Calculated properties

When an ultrathin sheet of ordered GaSe$_{0.5}$S$_{0.5}$ is calculated with PBEsol+D3(BJ) (remark: doubtful), the E$_{vac}$ − E$_{CBM}$ is 3.84 eV.